Simulation summary

transition-state theory on HSE06-D3(BJ)//r2SCAN+rVV10 run on α-cristobalite SiO2(101) with a single-silanol density of 4.9 × 10^14 cm⁻², etch step (*O)3Si(OH) + HF(g) + HF(g) → (*O)3SiF + HF(g) + H2O(g) (HF replacing OH, with a second HF as the proton's relay), 1.63 nm² cell (remark: r2SCAN+rVV10 missed its lab check on barriers; the products lie above the transition state) finished: log10 of the rate constant (s⁻¹) from the adsorbed state at 25 °C = -3.0, log10 of the rate constant (s⁻¹) from the adsorbed state at 250 °C = 3.2, log10 of the rate constant (s⁻¹) from the adsorbed state at 600 °C = 6.4
transition-state theory on rev-vdW-DF2//r2SCAN+rVV10 run on Si(110) surface with all other surface sites capped by H, reaction SiH3Cl(g) → SiH2Cl* + H* (dissociative adsorption) at two bonded surface atoms (bare Si and bare Si), 1.25 nm² cell (remark: r2SCAN+rVV10 missed its lab check on barriers) finished: log10 of the rate constant in s⁻¹ from the adsorbed state at 800 °C = 10.9, log10 of the rate constant in s⁻¹ from the adsorbed state at 1000 °C = 11.1